We ran rev-vdW-DF2 on substitutional Ag on one Al site 2.3 Å below the Al-terminated θ-CuAl2(001) surface (remark: this method missed its lab check on pure metals) and found that its substitution energy E_sub (Ag on the Al site, elemental solid reference states) is 0.42 eV and its ΔE_seg (this site minus the equivalent site at 4.7 Å depth) is 0.03 eV.

When the gas-phase dissociation TiCl3(OEt) → TiCl2(OEt) + Cl is calculated with ωB97M-V//ωB97X-D3(BJ) (remark: not checked against measurements), the energy required to break the bond at T = 0 K is 3.81 eV.